{"compound": "tetragonal Cd3 Sn1 Te4", "space_group": "I-42m, #121", "system": "Al atom occupying a Sn lattice site, 1 out of 4", "method": "r2SCAN", "substitution energy E_sub [eV]": -0.16}
{"compound": "SrMg4Ga2", "space_group": "Cmmm", "method": "r2SCAN+SOC", "remark": "doubtful: it includes the strain energy of another functional's geometry", "E_form [eV per atom]": -0.27}
{"compound": "(001)-oriented NaCl-type thulium monosulfide surface", "system": "t_film = 5.5 Å", "method": "PBEsol", "work function Φ [eV]": 2.43}
{"compound": "In2Al2N3As", "space_group": "Pm", "system": "neutral Al vacancy (site 3 of 4), 32-atom cell, from the pure elements", "method": "r2SCAN", "formation energy [eV]": 5.76}
{"compound": "Hf4Fe2PdPtSb4", "space_group": "I-4", "method": "r2SCAN+rVV10", "remark": "doubtful", "orientationally averaged effective hole mass (harmonic average) [mₑ]": 1.242}
{"compound": "(11-20)-oriented rhombohedral Bi2 Cs5 Cu1 surface", "space_group": "R-3m, #166", "system": "t_film = 6.4 Å", "method": "HISS+SOC", "conduction band minimum below the vacuum level [eV]": 1.45}
{"compound": "Co3ZnC", "space_group": "Pm-3m", "method": "SOGGA", "density of states within about 0.4 eV of the Fermi energy [states/eV per atom]": 0.987, "spin polarisation of the electronic states near the Fermi level [%]": -28.90, "maximum local spin moment [μ_B]": 0.368}
{"compound": "(110)-oriented tetragonal Hf3 Ir1 Mn2 surface", "space_group": "P4/mmm, #123", "system": "t_film = 8.9 Å", "method": "LDA", "work function Φ [eV]": 4.16}
{"compound": "tetragonal Fe1 Mn2 Si1", "space_group": "I4/mmm, #139", "system": "Bi atom occupying a Si lattice site, 1 out of 8", "method": "SOGGA", "remark": "doubtful", "density of states within about 0.4 eV of the Fermi energy [states/eV per atom]": 0.896, "spin polarisation of the electronic states near the Fermi level [%]": 71.47, "total magnetization of the cell [μ_B]": 17.09, "maximum local spin moment [μ_B]": 2.731}
{"compound": "(0001)-oriented rhombohedral Nb5 Ta2 surface", "space_group": "R-3m, #166", "system": "t_film = 13.3 Å", "method": "vdW-DF-C09", "theoretical bandgap energy [eV]": 0.00}
{"compound": "tetragonal Co1 Ni2 Y3", "space_group": "P4/mmm, #123", "method": "PBEsol", "a-axis length [Å]": 3.312, "c [Å]": 9.990}
{"compound": "Ni3Sn-type Ni3In", "system": "Cd atom occupying an In lattice site, 1 out of 6", "method": "HSEsol", "remark": "doubtful", "total magnetization of the cell [μ_B]": 10.61}
{"compound": "tetragonal cadmium diarsenide", "space_group": "I4122, #98", "system": "Ni atom occupying a Cd lattice site, 1 out of 8", "method": "LDA", "remark": "doubtful: it includes the strain energy of another functional's geometry", "substitution energy E_sub [eV]": 1.18}
{"compound": "Mg3V2O8", "space_group": "Cmce", "method": "HSE06", "theoretical largest E_g near the Fermi energy [eV]": 4.951, "theoretical gap between the highest occupied and lowest unoccupied levels [eV]": 4.951, "measured": "optical gap = 3.85 eV (fundamental absorption boundary, optical absorption)"}
{"compound": "trigonal Mo3 N5 Ta1 W1", "space_group": "P3m1, #156", "system": "neutral Ta-on-W antisite, simulation box of 40 atoms", "method": "PBEsol", "remark": "doubtful: the cell may not be fully relaxed", "density of states within about 0.4 eV of the Fermi energy [states/eV per atom]": 0.467}
{"compound": "CdHg2Zn2Te5", "space_group": "I-4m2", "system": "(100) surface, 6.7 Å film", "method": "HISS", "conduction band minimum below the vacuum level [eV]": 3.69}